{"formula": "Hg1 I4 Pb1", "sg": "R-3m", "xc": "PBE+D3(BJ)", "remark": "without LO-TO splitting", "highest zone-center phonon [cm⁻¹]": 128}
{"formula": "Ga1 In1 S1 Se1", "case": "isolated sheet, biaxially strained in plane by -1.5%", "xc": "DFT-HSE06", "remark": "doubtful", "ionization energy [eV]": 6.01}
{"formula": "γ-HMnO2", "sg": "P21/c", "case": "at 16 gigapascals", "xc": "MS2", "electron effective mass [electron masses]": 1.71}
{"formula": "Cd4 S1 Se2 Te1", "sg": "Pmm2", "case": "-2% uniaxial deformation along [010]", "xc": "PET-OMAD-S (machine-learned potential)", "volume [Å³ per atom]": 28.5}
{"formula": "Ge4 S4 Se1 Sn2 Te1", "sg": "Amm2", "xc": "PET-OMAD-S (machine-learned potential)", "lowest optical phonon at the zone centre (negative if imaginary) [cm⁻¹]": -141.6}
{"formula": "La2 Lu1 O6 Sc1", "sg": "Cm", "xc": "DFT-PBE", "density [g/cm³]": 6.238, "mean distance to the nearest neighbour [Å]": 2.176, "lattice constant a [Å]": 13.07, "lattice constant b [Å]": 3.768, "lattice constant c [Å]": 6.512, "β of the conventional cell [°]": 99.76}
{"formula": "Al2 P1 Sb1", "sg": "P3m1", "case": "-1% uniaxial deformation along [11-20]", "xc": "DFT-PBEsol", "energy relative to the unstrained cell [meV/atom]": 0.743, "uniaxial stress, positive in tension [GPa]": -0.977}
{"formula": "HfTaTiVSi8", "sg": "Cm", "case": "+1% uniaxial strain along [010]", "xc": "DFT-PBEsol", "lattice constant a [Å]": 15.28, "lattice constant b [Å]": 3.581, "lattice constant c [Å]": 7.130, "density [g/cm³]": 6.566, "mean distance to the nearest neighbour [Å]": 2.494, "shortest distance from Si to its first shell of neighbours [Å]": 2.349}